Computed values

Q: What does LAK on r²SCAN geometries give for an H atom (neighbours Ga at 1.65 Å (which has 4 O), In at 1.96 Å (5 O); nearest O at 2.48 and 2.50 Å) at interstitial H (charge -1; as H on metal; nearest metals Ga at 1.6 Å, In at 2.0 Å, Ga at 2.9 Å, Ga at 3.1 Å and Ga at 3.1 Å) in amorphous InGaZnO4 of low density (5.24 g/cm³) (remark: such values missed their lab check, which had only other elements; a learned potential made the glass; usually not the lowest form at this charge)?
A: The NQCC C_Q for ²H is 0.083 MHz and the asymmetry parameter of the nuclear quadrupole interaction is 0.10.

Task: estimate the LAK on r²SCAN geometries result for an H atom (of a hydroxyl; nearest O at 0.971 and 2.28 Å; its O has In at 2.17 Å (which has 5 O), In at 2.19 Å (5 O), In at 2.61 Å (6 O)) at an O vacancy holding two H (charge +2; as one H on metal and a hydroxyl; the missing O was bonded to 4 In; nearest metals In at 1.9 Å, In at 2.2 Å, In at 2.3 Å, In at 2.5 Å and In at 3.7 Å) in amorphous In2O3 (remark: such values missed their lab check, which had only other elements; a learned potential made the glass).
Answer: NQCC C_Q for ²H 0.289 MHz and asymmetry parameter of the nuclear quadrupole interaction 0.06

Task: estimate the HSE06 on r²SCAN geometries result for an H atom (neighbours Ga at 1.68 Å (which has 4 O), Zn at 1.99 Å (4 O); nearest O at 2.43 and 2.49 Å) at interstitial H (charge -1; as H on metal; nearest metals Ga at 1.7 Å, Zn at 2.0 Å, Zn at 2.4 Å, Zn at 2.8 Å and Zn at 3.2 Å) in a-InGaZnO (In:Ga:Zn = 2:1:3) (remark: such values missed their lab check, which had only other elements; a learned potential made the glass; usually not the lowest form at this charge).
Answer: NQCC C_Q for ²H 0.045 MHz and asymmetry parameter of the nuclear quadrupole interaction 0.27

Task: estimate the DFT (r2SCAN) result for an H atom (neighbours Ga at 1.57 Å (which has 4 O); nearest O at 2.74 and 2.82 Å) at an O vacancy holding one H (charge -1; as H on metal; the missing O was bonded to 1 In and 2 Ga; nearest metals Ga at 1.9 Å, In at 2.0 Å, Ga at 2.4 Å, Ga at 3.4 Å and Ga at 3.6 Å) in a-In-Ga-O (cation ratio In:Ga = 1:5) (remark: such values missed their lab check, which had only other elements; a learned potential made the glass; metals trap two of the electrons, and in HSE06 such forms are almost never as stable as charge +1).
Answer: NQCC C_Q for ²H 0.072 MHz and asymmetry parameter of the nuclear quadrupole interaction 0.06